According to optB88-vdW//rev-vdW-DF2, SiH3CH3(ads) → CH3(ads) + SiH3(ads) on Si-terminated WSi2(112) (tetragonal phase) precovered with 18.5×10¹⁴ W atoms/cm² (1.24 nm² of surface per periodic cell) (remark: not checked against measurements; an adsorbed state may be short-lived; it may split as it lands; the layer is metastable) has a reaction energy (each species adsorbed separately) of -0.83 eV.
At the r2SCAN on r2SCAN+rVV10 geometries level, the reaction Si-N + HCl → Si-Cl + H-N of one molecule with one Si-N bond in Si2N2O with an amorphous structure (attack on Si bonded to 4 N, cleaving one typical 1.7 Å bond to N that links 3 Si, at 111° and 116° to that bond) (remark: the same calculation in r2SCAN+rVV10 missed its lab check on reaction energies; a learned potential made the glass; the molecule splits at another bond first; the attacked bond doesn't fully break) shows a reaction energy (from the free gas and the empty glass, negative if favourable) of 1.19 eV.
At the rev-vdW-DF2 level, *HfNF3 → *HfNF2 + *F on the Hf/N-terminated HfN(100) facet (remark: this method puts whole depositions too far uphill) shows a reaction energy (each species adsorbed separately) of 0.61 eV.
At the HSE06-D3(BJ)//r2SCAN+rVV10 with a CCSD(T) cluster correction level, the etch step (*O)3Si(NH2) + HCl(g) → (*O)3SiCl + NH3(g) (HCl replacing NH2) on α-cristobalite SiO2(101) with 4.9 NH2 per 100 Å² (computational cell spanning 1.63 nm² in the surface plane) (remark: not checked against measurements; the surface is metastable, as it has a lower form) shows a reaction energy (from the separated reactants to the separated products) of -0.21 eV, a reaction energy (from the separated reactants to the adsorbed products, before desorption) of -0.53 eV and a desorption energy of the gaseous product of 0.32 eV.
According to rev-vdW-DF2, the Langmuir–Hinshelwood step RuF5(a) + Al(a) → RuF4(a) + AlF(a) on the Al/Ru-terminated (110) face of RuAl (remark: this method puts whole depositions too far uphill) has a reaction energy (each species adsorbed separately) of -2.07 eV.
At the RPBE//rev-vdW-DF2 level, the reaction Si2H6* → 2 SiH3* on Si-terminated tetragonal MoSi2(112) precovered with 4.0 N(CH3)2 per nm² (1.24 nm² of surface per periodic cell) (remark: not checked against measurements; an adsorbed state may be short-lived) shows a reaction energy (each species adsorbed separately) of 0.67 eV.
At the r2SCAN+rVV10//rev-vdW-DF2 level, the reaction Ni(CO)* → Ni* + CO* on Al-terminated Ni2Al3(10-11) (remark: this method puts whole depositions too far uphill) shows a reaction energy (each species adsorbed separately) of 0.51 eV.
According to r2SCAN+rVV10//rev-vdW-DF2, the reaction Al(dmap)* → Al* + dmap* on Al/Cu-terminated θ-CuAl2(101) (dmap: 1-dimethylamino-2-propoxide) (remark: this method puts whole depositions too far uphill) has a reaction energy (each species adsorbed separately) of 0.49 eV.
At the r2SCAN+rVV10//rev-vdW-DF2 level, the surface reaction N2H4(ads) → NH2NH(ads) + H(ads) on Ir(211) precovered with 1.6 ethylcyclopentadienyl groups per nm² (1.82 nm² of surface per periodic cell) (remark: not checked against measurements) shows a reaction energy (each species adsorbed separately) of -0.80 eV.
According to optB88-vdW//rev-vdW-DF2, the AlH3I* → AlH2I* + H* step on the (001) face of Al/Cu-terminated η2-CuAl, indexed with b < c < a (remark: this method puts whole depositions too far uphill) has a reaction energy (each species adsorbed separately) of 0.21 eV.
At the optB88-vdW//rev-vdW-DF2 level, the reaction CH2CNCCH2* → CH2CNCCH* + H* on Co/Si-terminated CoSi2(110) (remark: not checked against measurements) shows a reaction energy (each species adsorbed separately) of 0.57 eV.
According to ωB97M-V//r2SCAN+rVV10, the reaction O-H* + O-Si(SiCl3)Cl2* → (O)2Si(SiCl3)Cl* + HCl (later ligand exchange; following O-H* + Si2Cl6 → O-Si(SiCl3)Cl2* + HCl; the grafted Si is bonded to one O and two OH of the surface; SiCl3 = trichlorosilyl) on hydroxyl-terminated α-Al2O3(0001), 15.3 bridging OH per nm² (cell cross-section 1.37 nm² parallel to the surface) (remark: not checked against measurements) has a reaction energy (to the separated products, at the best site found) of 0.64 eV.
At the r2SCAN on r2SCAN+rVV10 geometries level, the reaction Si-O + CH3OH → Si-OCH3 + H-O of one molecule with one Si-O bond in OSG network (SiCOH) of composition Si32C16O48H32 whose bridging units are 25% CH2 (a single typical 1.62 Å bond between the attacked Si (bound to 4 O) and the leaving O (bound to 2 Si, bond angle 128°)) (remark: the same calculation in r2SCAN+rVV10 missed its lab check on reaction energies; the glass is a bond-switching model) shows a reaction energy (from the free gas and the empty glass, negative if favourable) of 1.46 eV.
At the optB88-vdW//rev-vdW-DF2 level, the dissociation step CO(a) → C(a) + O(a) on Rh(211) with a pre-existing adlayer of 5.6 C atoms per nm² (1.07 nm² of surface per periodic cell) (remark: not checked against measurements; the surface itself rearranges; the layer has a lower arrangement that the search missed) shows a reaction energy (each species adsorbed separately) of 1.37 eV.
At the RPBE//r2SCAN+rVV10 level, the reaction I* + H* → HI(g) (recombinative desorption) at two top atoms that face each other across a trough (Ge-I and Ge-H) on H-terminated Ge(110) except at the reaction site (cell cross-section 1.36 nm² parallel to the surface) (remark: not checked against measurements) shows a reaction energy (to the separated products) of 1.92 eV.
At the r2SCAN+rVV10 level, the reaction Ti-O + NH3 → Ti-NH2 + H-O of one molecule with one Ti-O bond in amorphous TiSi2O6 (at one 1.79 Å bond picked as typical, with the attacked Ti bonded to 4 O, and the leaving O to 1 Si and 1 Ti at an angle of 129° to the bond) (remark: this method missed its lab check on reaction energies; a learned potential made the glass; other bonds change too; the search is unsure in glasses with a metal; the attacked bond doesn't fully break) shows a reaction energy (from the free gas and the empty glass, negative if favourable) of 0.28 eV.
At the r2SCAN+rVV10//rev-vdW-DF2 level, the reaction Zr(CH3)2* → Zr(CH3)* + CH3* on Si-terminated ZrSi2(021) (axes c < a < b) (remark: this method puts whole depositions too far uphill) shows a reaction energy (each species adsorbed separately) of -0.79 eV.
According to rev-vdW-DF2//r2SCAN+rVV10, the reaction NH* → N* + H* (decomposition of an adsorbed fragment; the group's H moves to a surface Ge atom that is bonded to its site) bridging neighbouring atoms of two dimers in one row (Si and Si) on otherwise uncovered Si0.5Ge0.5(001)-2×1, commensurate with the silicon lattice at −2.0% strain (cell cross-section 2.36 nm² parallel to the surface) (remark: not checked against measurements; one random arrangement of the alloy; the surface rearranged as it relaxed) has a reaction energy of 0.77 eV and a reaction energy (to the product, at the best site found) of 0.47 eV.
According to RPBE//rev-vdW-DF2, the surface reaction Si2H6(a) → 2 SiH3(a) on Si-terminated TaSi2 (10-12) precovered with 11.8 Si per square nanometre (1.53 nm² of surface per periodic cell) (remark: not checked against measurements) has a reaction energy (each species adsorbed separately) of -1.47 eV.
At the r2SCAN+rVV10 level, the reaction Ta-N + HCl → Ta-Cl + H-N of one molecule with one Ta-N bond in Ta3N5 with an amorphous structure (one typical reaction site, bond length 2.06 Å, first shell of the attacked Ta: 5 N, of the leaving N: 4 Ta at 100°, 112° and 134° to the bond) (remark: this method missed its lab check on reaction energies; a learned potential made the glass; other bonds change too; the search is unsure in glasses with a metal; the molecule splits at another bond first; the attacked bond doesn't fully break) shows a reaction energy (from the free gas and the empty glass, negative if favourable) of 1.91 eV.
At the RPBE//rev-vdW-DF2 level, the reaction AlH(CH3)2* → AlH(CH3)* + CH3* on Al-terminated γ-TiAl(110) precovered with 17.5 F per nm² (1.37 nm² cell) (remark: this method puts whole depositions too far uphill; the surface itself rearranges; an adsorbed state may be short-lived; it may split as it lands; the layer rearranges into a lower form than its reference; the layer has a lower arrangement that the search missed; the search may have missed a lower arrangement of the layer; may include a further rebuilding of the surface) shows a reaction energy (each species adsorbed separately) of -0.45 eV.
At the rev-vdW-DF2 level, CH3CH2I* → C2H5* + I* on Ru(0001) already carrying 2.0 × 10¹⁴ CH2CHCHCH2/cm² (1.02 nm² of surface per periodic cell) (remark: not checked against measurements) shows a reaction energy (each species adsorbed separately) of -1.66 eV.
At the rev-vdW-DF2 level, HCOOH* → CHOH* + O* on Mo(110) already carrying 2.7 × 10¹⁴ N(CH3)2/cm² (1.12 nm² of surface per periodic cell) (remark: not checked against measurements) shows a reaction energy (each species adsorbed separately) of -1.32 eV.
According to r2SCAN+rVV10//rev-vdW-DF2, the isomerization of adsorbed cyclo[C(CF3)CHC(CF3)OSiO] to adsorbed SiOC(CF3)(CHC(CF3)(O)) on the (111) facet of Cu (remark: not checked against measurements) has a reaction energy (each species adsorbed separately) of 0.73 eV.
According to PBE0-D3(BJ) on r2SCAN+rVV10 geometries, the reaction La-O + CH3OH → La-OCH3 + H-O of one molecule with one La-O bond in LaAlO3 with an amorphous structure (at a representative 2.68 Å La–O bond, with the attacked La coordinated by 6 O, and the leaving O by 1 Al and 3 La at 92°, 100° and 141° to that bond) (remark: the same calculation in r2SCAN+rVV10 missed its lab check on reaction energies; a learned potential made the glass; other bonds change too; the search is unsure in glasses with a metal; the attacked bond doesn't fully break) has a reaction energy (from the free gas and the empty glass, negative if favourable) of 1.46 eV.
According to HSE06-D3(BJ)//r2SCAN+rVV10 with a ωB97M-V cluster correction, the etch step (*Si)CH3 + *Si-H → *Si-*Si + CH4(g) (CH4 leaving, with a neighbour's H; once the site has reacted with 2 H2) on H-terminated 4H-SiC(000-1) (one H per surface C atom) (computational cell spanning 0.98 nm² in the surface plane) (remark: r2SCAN+rVV10 missed its lab check on desorption; may include the relief of strain in an etched pit; on the hexagonally stacked one of this polytype's two terraces; other bonds change too) has a reaction energy (to the separated products) of -0.60 eV and a desorption energy of the gaseous product of 0.18 eV.
According to r2SCAN+rVV10//rev-vdW-DF2, the Langmuir–Hinshelwood step cyclo[C(O)CH2CH2CCHCH2CH2CH](a) + O(a) → cyclo[C(O)CCH2CH2CHCCH2CH2](a) + OH(a) over Pt(111) (remark: not checked against measurements) has a reaction energy (each species adsorbed separately) of -0.09 eV.
According to HSE06-D3(BJ)//r2SCAN+rVV10, the reaction O-H* + SiCl4 → O-SiCl3* + HCl (first ligand exchange) on hydroxylated β-Ga2O3(010) bearing 5.8 terminal and 5.8 bridging OH groups per nm² (calculated in a cell of 1.37 square nanometers) (remark: not checked against measurements) has a reaction energy (from the separated reactants to the separated products) of -0.78 eV, a reaction energy (from the separated reactants to the separated products, at the best site found) of -0.86 eV, a reaction energy (from the separated reactants to the adsorbed products, before desorption) of -1.16 eV and a desorption energy of the gaseous product of 0.38 eV.
According to r2SCAN on r2SCAN+rVV10 geometries, the reaction Se-Se + HCl → Se-Cl + H-Se of one molecule with one Se-Se bond in As2Se3 with an amorphous structure (at one typical 2.33 Å bond, attacked Se bonded to 1 Se and 1 As, leaving Se bonded to 1 Se and 1 As at 108° to the bond) (remark: the same calculation in r2SCAN+rVV10 missed its lab check on reaction energies; a learned potential made the glass; includes a settling of the glass itself) has a reaction energy (from the free gas and the empty glass, negative if favourable) of 0.52 eV.
At the rev-vdW-DF2 on r2SCAN+rVV10 geometries level, the reaction Si-C + HCl → Si-Cl + H-C of one molecule with one Si-C bond in amorphous silicon oxycarbide with 9% C and no H (modelled as Si42C10O64) (mean over 3 typical bonds) (remark: the same calculation in r2SCAN+rVV10 missed its lab check on reaction energies; the glass is a bond-switching model) shows a reaction energy (from the free gas and the empty glass, negative if favourable) of 1.64 eV.
At the r2SCAN+rVV10 level, the reaction Al(CH3)2* → AlCH3* + CH3* (decomposition of an adsorbed fragment; the group's CH3 moves to a surface In atom that is three or more bonds from its site, and its Al atom bonds to a surface N atom that is two bonds from its site) at two bonded surface atoms (In-H and N-Al(CH3)2) on otherwise clean (10-10)-oriented InN surface (cell cross-section 1.61 nm² parallel to the surface) (remark: not checked against measurements; the initial surface has a lower form) shows a reaction energy of -0.40 eV and a reaction energy (to the product, at the best site found) of -0.62 eV.
At the r2SCAN+rVV10//rev-vdW-DF2 level, the elementary step AlH2I* + * → AlHI* + H* on NiAl(100) with Al termination (remark: this method puts whole depositions too far uphill) shows a reaction energy (each species adsorbed separately) of -0.05 eV.